Calculated properties

La2MgO4 (Cmce) by r²SCAN → electric field gradient V_zz at La -16.2 ×10²¹ V/m², EFG asymmetry (La) 0.24, La NQCC (absolute value) 80.8 MHz, maximum lanthanum nuclear quadrupole resonance (NQR) frequency 17.2 MHz, electric field gradient V_zz at Mg 3.28 ×10²¹ V/m², EFG asymmetry (Mg) 0.10
AlAuCu₄ (C2/m, no. 12) by r²SCAN → electric field gradient V_zz at Al -0.56 ×10²¹ V/m², EFG asymmetry (Al) 0.72, Al NQCC (absolute value) 1.97 MHz, maximum aluminum nuclear quadrupole resonance (NQR) frequency 0.546 MHz
normal spinel magnesium orthostannate by r²SCAN → electric field gradient V_zz at Mg 0.103 ×10²¹ V/m², EFG asymmetry (Mg) 0.00, Mg NQCC (absolute value) 0.495 MHz, maximum magnesium nuclear quadrupole resonance (NQR) frequency 0.148 MHz, electric field gradient V_zz at Sn 0.00 ×10²¹ V/m², electric field gradient V_zz at O 9.60 ×10²¹ V/m²
Ag₃Ba₂In₄Zn (P4̄m2, no. 115) by r²SCAN → electric field gradient V_zz at Ba 2.57 ×10²¹ V/m², EFG asymmetry (Ba) 0.02, Ba NQCC (absolute value) 14.6 MHz, maximum barium nuclear quadrupole resonance (NQR) frequency 7.32 MHz, electric field gradient V_zz at Zn -0.67 ×10²¹ V/m², EFG asymmetry (Zn) 0.00
NbWMo2 (P4/mmm) by r²SCAN → electric field gradient V_zz at Nb 1.81 ×10²¹ V/m², EFG asymmetry (Nb) 0.00, Nb NQCC (absolute value) 14.0 MHz, maximum niobium nuclear quadrupole resonance (NQR) frequency 2.33 MHz, electric field gradient V_zz at W -5.98 ×10²¹ V/m², EFG asymmetry (W) 0.00
BaO₇P₂Pt (Pnma, no. 62) by r²SCAN → electric field gradient V_zz at Ba -9.09 ×10²¹ V/m², EFG asymmetry (Ba) 0.14, Ba NQCC (absolute value) 51.8 MHz, maximum barium nuclear quadrupole resonance (NQR) frequency 26.0 MHz
AlHf₆Zn (P4/mmm, no. 123) by r²SCAN → electric field gradient V_zz at Zn 0.12 ×10²¹ V/m², EFG asymmetry (Zn) 0.00, Zn NQCC (absolute value) 0.344 MHz, maximum zinc nuclear quadrupole resonance (NQR) frequency 0.103 MHz, electric field gradient V_zz at Al -0.03 ×10²¹ V/m²
AgInMn₂S₄ (I4̄2m, no. 121) by r²SCAN → electric field gradient V_zz at In -3.16 ×10²¹ V/m², EFG asymmetry (In) 0.00, In NQCC (absolute value) 59.0 MHz, maximum indium nuclear quadrupole resonance (NQR) frequency 9.84 MHz, electric field gradient V_zz at S 6.09 ×10²¹ V/m², EFG asymmetry (S) 0.11
As₂CaMnNi (I4̄m2, no. 119) by r²SCAN → electric field gradient V_zz at As 8.51 ×10²¹ V/m², EFG asymmetry (As) 0.97, As NQCC (absolute value) 64.0 MHz, maximum arsenic nuclear quadrupole resonance (NQR) frequency 36.7 MHz
As₂AuBa₂Ni (P6̄m2, no. 187) by r2SCAN+rVV10 → electric field gradient V_zz at Ba -6.94 ×10²¹ V/m², EFG asymmetry (Ba) 0.00, Ba NQCC (absolute value) 39.6 MHz, maximum barium nuclear quadrupole resonance (NQR) frequency 19.8 MHz
Ba7Sb3O2 (I4/mmm) by r2SCAN+rVV10 → electric field gradient V_zz at O 2.54 ×10²¹ V/m², EFG asymmetry (O) 0.00, O NQCC (absolute value) 1.57 MHz, maximum oxygen nuclear quadrupole resonance (NQR) frequency 0.472 MHz
AsS₂ (P1̄, no. 2) by r2SCAN+rVV10 → electric field gradient V_zz at As -16.4 ×10²¹ V/m², EFG asymmetry (As) 0.24, As NQCC (absolute value) 123 MHz, maximum arsenic nuclear quadrupole resonance (NQR) frequency 62.2 MHz
Au₄BiGe₃La₂ (P4̄m2, no. 115) by r²SCAN → electric field gradient V_zz at La 3.65 ×10²¹ V/m², EFG asymmetry (La) 0.29, La NQCC (absolute value) 18.2 MHz, maximum lanthanum nuclear quadrupole resonance (NQR) frequency 3.87 MHz, electric field gradient V_zz at Bi -35.4 ×10²¹ V/m², EFG asymmetry (Bi) 0.00
C₁₄H₁₄Mn₂NO₈P (P1̄, no. 2) by r2SCAN+rVV10 → electric field gradient V_zz at N -5.54 ×10²¹ V/m², EFG asymmetry (N) 0.15, N NQCC (absolute value) 2.74 MHz, maximum nitrogen nuclear quadrupole resonance (NQR) frequency 2.15 MHz, electric field gradient V_zz at P 13.6 ×10²¹ V/m², EFG asymmetry (P) 0.73
Zr2As (I4/mmm) by r²SCAN → electric field gradient V_zz at As -1.00 ×10²¹ V/m², EFG asymmetry (As) 0.00, As NQCC (absolute value) 7.54 MHz, maximum arsenic nuclear quadrupole resonance (NQR) frequency 3.77 MHz
KMn(CO3)F (P-6c2) by r2SCAN+U → electric field gradient V_zz at K -2.22 ×10²¹ V/m², EFG asymmetry (K) 0.00, K NQCC (absolute value) 3.24 MHz, maximum potassium nuclear quadrupole resonance (NQR) frequency 1.62 MHz, electric field gradient V_zz at Mn -0.65 ×10²¹ V/m², EFG asymmetry (Mn) 0.01